First-principles data

Task: estimate the r2SCAN result for interstitial H in amorphous In-Ga-Zn-O with an In:Ga:Zn atomic ratio of 3:1:1 (charge -1, with H bonded to Ga at 1.76 Å, In at 1.88 Å, and 2.47 Å from the nearest O) (remark: a learned potential made the glass; this method's wavenumbers just missed their lab check).
Answer: wavenumber of the stiffest harmonic H mode 1478 1/cm and Bader charge on H -0.45 e

Q: What does r²SCAN+rVV10//rev-vdW-DF2 give for NH3 adsorbed on RhSi(011) (MnP type, b < a < c setting) with Si termination (remark: the same calculation in rev-vdW-DF2 missed its lab check on binding energies)?
A: The harmonic-oscillator adsorption free energy at 10 Pa, 200 °C is -0.16 eV, the harmonic-oscillator adsorption free energy at 10 Pa, 300 °C is 0.06 eV and the harmonic-oscillator adsorption free energy at 10 Pa, 400 °C is 0.28 eV.

Q: What does r²SCAN + T-matrix and Boltzmann transport give for a vacant Si lattice site in 4H-silicon carbide in P63mc (4H polytype, quasi-cubic (k) Si site, charge +2, no free-carrier scattering, averaged over directions) (remark: this method missed its lab check on dopants that give free carriers; the defect's scattering is probably a little low; the change in the bonds probably reaches beyond the atoms calculated; rough, as it's largely extrapolated to long waves; rough, as its electronic state depends on the k-points; a lower structure may have been missed; this charge state may not be the stable one; sensitive to a small gap between the defect's levels)?
A: The lattice thermal conductivity κL (300 K, 1e21 defects/cm³) is 48.1 W m⁻¹ K⁻¹.

Task: estimate the r²SCAN-D4//ωB97X-D3(BJ) result for the reactant complex of the gas-phase abstraction Cu(iPr-amd) + OH → Cu(CH3CH(CH2)NC(CH3)NCH(CH3)CH3) + H2O (doublet; iPr-amd: N,N'-diisopropylacetamidinate) (remark: not checked against measurements).
Answer: H_rel (298 K, separated reactants as zero) -325.0 kJ/mol

Q: What does DD-r²SCAN give for a Cr-for-Ga substitution (Cr_Ga) in monoclinic gallium oxide (on the Ga site with 6 O neighbours at a mean 2.00 Å, net spin 1 μB at charge +2 and 2 μB at charge +1, in a metastable form at charge +2) (remark: may be a broken-symmetry spin state; such values missed their lab check)?
A: The lattice relaxation energy in charge state +2, starting from the relaxed structure of charge state +1 is 1.02 eV, the Huang–Rhys factor on the q = +2 potential energy surface, starting from the q = +1 structure is 24, the effective phonon energy ħΩ in charge state +2, along the +2/+1 configuration coordinate is 35 meV, the lattice relaxation energy in charge state +1, starting from the relaxed structure of charge state +2 is 1.57 eV, the Huang–Rhys factor on the q = +1 potential energy surface, starting from the q = +2 structure is 39 and the effective phonon energy ħΩ in charge state +1, along the +2/+1 configuration coordinate is 37 meV.

Q: What does ωB97M-V/SMD//B3LYP-D4 give for the first transition state in the aqueous cleavage of the Si-Si bond of SiH(SiH3)2-SiH3 (a cluster model of silicon) by OH⁻ with N(CH3)4⁺ (3 further explicit waters, etchant at 1 mol/L, its parts already together, associative path; at this point: Si-O forms)?
A: The Wiberg bond order between the central Si and the leaving Si is 0.89, the intrinsic atomic orbital (IAO) charge on the Si center is 0.17 e, the IAO charge on the leaving Si is 0.26 e and the Wiberg index for the partially formed Si-O bond is 0.16.

Q: What does ωB97M-V//ωB97X-D3(BJ) give for the gas-phase reaction Al(CH3CH(CH3)O)(CH3)2 + Si(OH)(OSiH3)3 → Al(CH3)2(OH) + Si(OSiH3)3(OCH(CH3)2) (second reactant: a molecular model of a lone silanol; surface modeled: silica) (remark: not checked against measurements)?
A: The reaction enthalpy ΔHr (298 K) is -9.0 kJ/mol, the reaction Gibbs free energy (T = 100 °C, p = 1 bar) is 0.2 kJ/mol, the reaction Gibbs free energy (T = 200 °C, p = 1 bar) is 2.4 kJ/mol, the reaction Gibbs free energy (T = 300 °C, p = 1 bar) is 4.6 kJ/mol and the reaction Gibbs free energy (T = 400 °C, p = 1 bar) is 6.8 kJ/mol.

Q: What does r²SCAN+rVV10 give for the etch step *In + *OH + HF(g) + NH3(g) → *In-F + H2O(g) + NH3(g) (HF turning OH into H2O, with NH3 as the proton's relay, with its F going to In) on amorphous InGaZnO4 surface with an OH density of 6.9 nm⁻² (1.16 nm² cell) (remark: not checked against measurements; a barrierless path may exist; a higher saddle may lie on the way; one patch of a glass that a learned potential made; the saddle covers only a later part of the step; the surface is metastable, as it has a lower form)?
A: The activation barrier relative to the initial state is 0.04 eV and the transition-state energy relative to the separated reactants is -1.75 eV.

Q: What does LAK on r²SCAN geometries give for an In atom (bonded to 5 O at 2.05 to 2.22 Å) in amorphous 2:3:1 indium-gallium-zinc oxide (defect-free, quenched sample 2) (remark: such values missed their lab check, which had only other elements; a learned potential made the glass)?
A: The QCC C_Q for In-115 is 224 MHz.

Q: What does CCSD(T)//PBE0-D3(BJ) give for the gas-phase reaction Al(C2H5)2Br → AlH(C2H5)Br + C2H4 (remark: the same calculation in ωB97M-V missed its lab check on main-group barriers)?
A: The enthalpy barrier at 298 K for one step is 141.1 kJ/mol.

Task: estimate the r2SCAN result for an O atom (bonded to 4 Zn; 2.82 Å from the defect) at an O vacancy holding one H (charge -1; as H on metal; the missing O was bonded to 1 Ga and 3 Zn; nearest metals Ga at 1.7 Å, Zn at 2.0 Å, Zn at 2.5 Å, Zn at 2.6 Å and Zn at 3.3 Å) in amorphous 1:1:4 indium-gallium-zinc oxide (remark: not checked against measurements; a learned potential made the glass; it may ionize in a larger cell; metals trap two of the electrons, and in HSE06 such forms are almost never as stable as charge +1; includes a lasting rearrangement of the glass; without the cell's charged background, about 0.2 eV higher per unit of positive charge; with the core hole its sign may differ).
Answer: initial-state oxygen 1s core-electron binding energy minus its mean value in the film without defects 0.07 eV and initial-state contribution to the O 1s binding energy shift, referenced to the same atom with no defect present 0.04 eV

Q: What does HSE06 give for Al on Sn's site in rutile SnO2 in P42/mnm (in its lowest form at each charge) (remark: not checked against measurements)?
A: The (+/0) donor level above the valence band is 0.28 eV, the dε(+1/0)/dP, referenced to the VBM is -10 meV/GPa and the rate of change with pressure of EC − ET for the (+1/0) level is 65 meV/GPa.